Computed values

Crystal  Symmetry  Functional  Vzz at the Rh nucleus [×10²¹ V/m²]  (Vxx − Vyy)/Vzz at the Rh site  Vzz at the P nucleus [×10²¹ V/m²]  (Vxx − Vyy)/Vzz at the P site
monoclinic Ag3RhP2O8  C2/m  r2SCAN  -1.76  0.77  0.71  0.91